Calculated properties

With r2SCAN meta-GGA, we obtain for CoRh3 (P63/mmc) a ΔE_f of 0.00 eV/atom.

Calculations on RbY4Ge5 (Cmcm) with r2SCAN meta-GGA yield a V/N of 27.4 A^3/atom.

Calculations on palladium monotelluride (PdTe) (R-3m) with rev-vdW-DF2 yield a total magnetic moment per atom of 0.00 μB per atom.

With r2SCAN+D4, we obtain for Pt3Te (I4/mmm) a total magnetic moment per atom of 0.00 μB per atom.